When In_Ga-F_N in wurtzite gallium nitride [P63mc, hexagonal] (Cs-symmetric defect, net charge +2) is calculated with HSE06 at r2SCAN's lattice, the ⟨d(F–Ga)⟩ (defect F, 3 neighbors, 72-site cell, 1 k-point) is 2.200 Å.